compound  symmetry  theory  result  expt.
Ba3Pb5S8  Pmm2  r2SCAN+rVV10, averaged at 300 K  direction-averaged hole mass 0.54 mₑ  -
niobium boride (NbB2)  R-3m, no. 166  PBEsol, fully quasi-harmonic  average linear CTE at 300 K from full quasi-harmonic PBEsol calculations 4.6 ppm/K  NbB2 (P6/mmm): linear thermal expansion coefficient = 8 10⁻⁶/K
vanadium tungsten boride (VW2B4)  Immm, no. 71  r²SCAN  majority-minus-minority spin polarisation of the current 0.0 %; smallest unscreened plasma frequency for any polarisation direction 5.60 eV; maximum directional plasma frequency ωp,max 5.90 eV; average ρλ product 8.9 10⁻¹⁶ Ω m²; ρλ along the best axis 8.4 10⁻¹⁶ Ω m²; resistivity × electron MFP, worst axis 9.3 10⁻¹⁶ Ω m²  -
K2LiNbO4  Amm2  r²SCAN  formation enthalpy -2.33 eV atom⁻¹  -
lithium uranium oxide (Li4UO5)  I4/m, no. 87  r²SCAN  volume 9.9 Å3/atom  -
GeSbSe2Br  R3m, no. 160  r²SCAN  clamped-ion dielectric permittivity ε(∞) 12.99  -
SrCd3Ga2 intermetallic  P6/mmm, no. 191  r²SCAN  total magnetic moment per atom 0.00 μB/atom  -
AlB2-type ScB2  -  r²SCAN  electron-phonon resistivity at 300 K 8.7 μΩ cm  resistivity = 55 μΩ cm (293 K, approximate, read from a figure)
Y3S2  P-3m1  r²SCAN  largest local moment 0.16 μB; saturation magnetic polarisation Js 0.09 T; magnitude of the spin polarisation of the Fermi-level density of states 14 %; magnetic energy difference ΔE = E_other − EFM (lowest-energy other order) 15 meV per magnetic atom  -
tin molybdenum oxide (SnMoO4)  P2_13, no. 198  HSE06  computed Eg 3.96 eV  -
SnRe2O9  C2/c  r²SCAN  total magnetic moment per atom 0.00 μB/atom  -
calcium germanide (CaGe)  Cmcm, no. 63  r²SCAN  crystallographic density Dx 3.80 g/cm^3; energy above the convex hull of competing phases -55 meV/atom; cohesive energy 3.74 eV atom⁻¹; density of states at the Fermi level 0.34 per eV per atom  -
Sc2B3H  R-3m, no. 166  r²SCAN  electron-phonon resistivity at 300 K 14.4 μΩ cm  -
Nb5B3C  Cmcm, no. 63  a learned potential, quasi-harmonic to first order, on a structure that the potential relaxed and DFT didn't  αc (300 K, MLIP) 3.1 ppm/K  -
PdP2O6  Pmna, no. 53  Boltzmann equation in r2SCAN  lattice thermal conductivity (κxx + κyy + κzz)/3 at 300 K (r2SCAN, BTE) 14.94 W m-1 K-1  -
barium neodymium zinc oxide (BaNd2ZnO5)  I4/mcm, no. 140  r2SCAN, of the electrons alone, at long wavelengths  real part of the refractive index 2.108; optical birefringence 0.021  -
thallium lead telluride (Tl2Pb2Te3)  R-3m, no. 166  optB86b-vdW  formation enthalpy -0.32 eV atom⁻¹  -
RbMoOCl5  Imm2, no. 44  r2SCAN+rVV10  total magnetic moment per atom 0.00 μB/atom  -
cobalt vanadium silicide (Co2VSi)  Fm-3m, no. 225  r²SCAN  volume 11.2 Å3/atom  -
scandium zirconium aluminum boride (ScZrAlB2)  P3m1, no. 156  r²SCAN  volume 14.4 Å3/atom  -
molybdenum rhenium boride (MoRe2B)  Cmcm, no. 63  r²SCAN  crystallographic density Dx 15.86 g/cm^3; energy above the convex hull of competing phases -18 meV/atom; cohesive energy 7.01 eV atom⁻¹; density of states at the Fermi level 0.43 per eV per atom  -
rubidium nickel sulfide (Rb2Ni3S4)  Fmmm, no. 69  r²SCAN  crystallographic density Dx 3.92 g/cm^3; energy above the convex hull of competing phases -88 meV/atom; cohesive energy 3.91 eV atom⁻¹  -
Na2BaSiO4  I-42m, no. 121  PBEsol  maximum longitudinal piezoelectric stress coefficient 0.24 C m⁻²; piezoelectric charge coefficient d33 along the direction of its maximum 7.4 pC/N; largest g33 over all crystal orientations 57.6 mV m/N; maximum shear-mode piezoelectric charge coefficient 43.7 pC/N; hydrostatic piezoelectric charge coefficient 0.0 pC/N; maximum thickness-mode coupling k_t² for longitudinal bulk acoustic waves 0.4 %  -
Lu2RuHg intermetallic  P4/mmm, no. 123  r²SCAN  computed Eg 0.00 eV  -